First-principles data

(111) Li2BeSiC2 surface (I-42d) by r²SCAN (remark: may be polar) → E_surf 1.56 J/m2
Pa2Ni9P (Immm) by r²SCAN → modulus of rigidity 73 GPa, modulus of elasticity in tension 195 GPa
Ti(CO3)2 (R-3) by r²SCAN → average volume per atom 11.7 Å3/atom
BiAl(BO3)2 (C2) by HSE → computed smallest valence-to-conduction band separation at the same k-point 6.17 eV
stannite Cu2ZnGeTe4 by r2SCAN+rVV10 → bulk elastic modulus 57 GPa
Ti2OsO6 (P42/mnm) by r²SCAN → magnetic moment 0.00 μB per atom
Na2Si2O3Se2 (P321) by r²SCAN → computed smallest valence-to-conduction band separation at the same k-point 3.82 eV
NdMo6O2S6 (R-3) by r²SCAN → modulus of rigidity 46 GPa, modulus of elasticity in tension 121 GPa
Sr5O(PO4)3 (P63/m) by r²SCAN → maximum on-site magnetic moment 0.87 Bohr magnetons, μ0M 0.00 T, E(lowest non-FM order) − E(FM) -5 meV per magnetic atom
KCu6AlAs2 (R-3m) by r²SCAN → mass per unit volume 6.14 g/cm^3, cohesive energy per atom 3.58 eV atom⁻¹, density of states at the Fermi energy 0.207 per eV per atom
Pm29CdN29S (P4/m) by r²SCAN → average volume per atom 16.7 Å3/atom
Sc3Pb2N2 (P-3m1) by r²SCAN → bulk elastic modulus 91 GPa
WRu15Si16 (Fm-3m) by r²SCAN → computed bandgap 0.00 eV
Rh5Bi8 (C2/m), (100) surface by r2SCAN+rVV10 → E_surf 0.67 J/m2
In4Ga4(TeO6)3(AsO4)2 (R-3) by r2SCAN+rVV10 → computed bandgap 0.38 eV
Zn15SnP8N24 (P1) by r2SCANh → computed bandgap 2.12 eV
TiSi2O6 (C2) by the study of doping limits (r2SCAN, against HSE06's band edges) → n-type doping limit (E_CBM − EF) -0.34 eV
TiSiAs (P4/nmm) by GGA-PBEsol → magnetic moment 0.00 μB per atom
kappa-Ga2O3 by HSE → formation enthalpy -1.94 eV atom⁻¹ [measured: Ga2O3 (β, monoclinic, C2/m): formation enthalpy -1089.1 kJ/mol]
TlCu4Au3O12 (Im-3) by r²SCAN → formation enthalpy -0.46 eV atom⁻¹
Bi4Cu8O4S7 (I4/mmm) by r2SCAN+rVV10 → average volume per atom 16.0 Å3/atom
SnGeTeSe (P63mc) by r²SCAN → average volume per atom 29.9 Å3/atom
Mg2HgTe3 (Pnnm) by HSE → computed smallest valence-to-conduction band separation at the same k-point 1.94 eV, computed band-gap energy (incl. SOC) 1.66 eV
Zr2Ni3Pd3 (P3m1) by r²SCAN → computed bandgap 0.00 eV